Calculated properties

formula  symmetry  method  permittivity at 633 nm (ε1)  permittivity at 633 nm (ε2)
Sc2PdAg  P4/mmm  r²SCAN  -4.0  6.0
Rh2GaSi  #123  r²SCAN  -1.8  17
CaYIr2Al  #44  r²SCAN  -0.12  14
CuTa2S4  #156  r²SCAN+rVV10  14  3.2
Y2Zn4Ga3Al  #115  r²SCAN  2.6  24
LaMg3In2  #71  r²SCAN  -5.2  32
BaRh2Ga2  I4/mmm  r²SCAN  -4.4  19
MgTa2Ru5B2  P4/mbm  r²SCAN  18  22
VNi2Ru  I-4m2  r²SCAN  5.1  45
Pd5PtBi2  #55  r²SCAN  -1.4  47
TiPd9Zn2  #123  r²SCAN  -9.0  38
YHgTl  P-3m1  r²SCAN  1.1  29
LaY4Te5  #71  r²SCAN+rVV10  -1.8  3.2
Hf2Ni2Cu2InAl  P-4m2  r²SCAN  -0.12  14
SmIrGe2  #71  r²SCAN  7.2  15
CaLa2Zn9  #166  r²SCAN  -9.7  21
VRh6Ir  #123  r²SCAN  -27  47
Ta5Tc3  #123  r²SCAN  16  35
Sc4RuGa3  Pmm2  r²SCAN  -2.8  18
Hf2ZrRu3  #123  r²SCAN  6.7  24
SrAg3Mn4O12  Im-3  r²SCAN+U  4.9  4.6
Ti3CuAl2N  #227  r²SCAN  2.9  21
Sc5Mg2Rh2Pt  #127  r²SCAN  -5.8  16
YRhB4  #55  r²SCAN  9.8  15
CaNiZnGe2  #119  r²SCAN  4.8  11
Sc3AuGe3  #12  r²SCAN  5.9  18
Hf2Co3Ni  R-3m  r²SCAN  -3.0  31
La3SnO  #12  r²SCAN+rVV10  0.91  13
Ir5In3  Cmmm  r²SCAN  -5.5  21
BaBi4O6Cl2  #139  r²SCAN+rVV10  6.3  1.1
PdPt4Cu  #123  r²SCAN  -21  20
Y3Ru2Pd  P4/mmm  r²SCAN  -3.5  13